DFT results

Calculations on ScAlAs2 (R3m) with rSCAN (remark: doubtful: it includes the strain energy of another functional's geometry) yield an energy of formation of -0.81 eV/atom.